Crystal	Space group	Case	Method	Remark	Result	lab value
FeC4N6	P42/mnm	-	PBEsol	-	volume 13.3 Å³/atom	-
orthorhombic Al3NiPt2Zr2Hf	Ima2	-	r²SCAN	-	volume 17.0 Å³/atom	-
tetragonal Al4CuPt2	I4/mmm	on the lattice of Co2CuAl4	r²SCAN	-	bulk modulus 223 GPa	-
hexagonal ZnNi6Ge	P-6m2	-	MACE-MPA-0 (machine-learned potential)	-	volume 11.4 Å³/atom	-
tetragonal Ag7Ni	I4/mmm	-	MACE-MPA-0 (machine-learned potential)	without LO-TO splitting	highest zone-center phonon frequency 161 cm-1	-
rhombohedral MgCd3S2Te2	R3m	-	MACE-MPA-0 (machine-learned potential)	-	elastic constant C44 12.71 GPa; Poisson's ratio (Hill average) 0.344; longitudinal speed of sound in a polycrystal 3.626 km/s; transverse speed of sound in a polycrystal 1.768 km/s; elastic Debye temperature 188.7 K	-
hexagonal CuNi6Ge	P-6m2	-	r²SCAN	-	net magnetic moment 0.30 μB/atom	-
SnTeS4	P2/m	+1.5% shear strain between [100] and [010]	r2SCAN+D3(BJ)	doubtful	hole mass (harmonic mean over directions) 0.580 m_e	-
orthorhombic GeS	Pnma	-	r²SCAN	doubtful	extinction coefficient at 589 nm 0.340	-
rhombohedral Bi	R-3m	-2% biaxial strain in the (10-10) plane	r²SCAN	-	lattice constant c 12.11 Å; density 9.695 g/cm³; mean distance to the nearest neighbour 3.057 Å; shortest distance from Bi to its first shell of neighbours 3.057 Å; longest distance from Bi to its first shell of neighbours 3.580 Å; strain normal to the (10-10) plane 1.627 %	unstrained Bi (A7, R-3m): density 9.8 g/cm³ (293 K); unstrained Bi (hex, R-3m): a = 4.546, c = 11.86 Å
monoclinic NiCo3Zr4Si4	Pm	+2.25% shear strain between [010] and [001]	r²SCAN	-	mean distance to the nearest neighbour 2.440 Å; shortest distance from Ni to its first shell of neighbours 2.318 Å; longest distance from Ni to its first shell of neighbours 2.533 Å	-
monoclinic Ti3ZrO8	Pm	-1.2% uniaxial strain along [010]	r²SCAN	-	hole mass (harmonic mean over directions) 1.580 m_e; energy relative to the unstrained cell 1.951 meV/atom; uniaxial stress, positive in tension -4.016 GPa	-
monoclinic Pt2Ta3ZrGe4	Cm	-1% uniaxial strain along [001]	HSE06	-	volume 16.7 Å³/atom	-
InAlSe2	I-42d	at 2 GPa	PBEsol	-	hole mass (harmonic mean over directions) 0.401 m_e	-
monoclinic GeO2	C2/m	+1% uniaxial strain along [001], other dimensions held	HSE06	doubtful	hole mass (harmonic mean over directions) 3.218 m_e	-
tetragonal CrK2Cl2Br2	I4/mmm	-	SCAN	-	density of states within about 0.2 eV of the Fermi level 0.134 states/eV per atom; spin polarisation near the Fermi level 100 %; largest spin moment on one atom 3.800 μB	-